{"compound": "lone Au adatom on 3% biaxially compressed Rh(111)", "method": "transition-state theory on r2SCAN+rVV10 with PBEsol's prefactor", "remark": "not checked against measurements; the slab's magnetism may be an artefact", "hop frequency per pathway in the easiest direction at 25 °C [s⁻¹]": 1.1e+10, "hop frequency per pathway in the easiest direction at 100 °C [s⁻¹]": 2.9e+10}